Simulation summary

## Lu2GaAlO6 [Cm]
HSE06@PBE results
theoretical energy band gap: 5.2 eV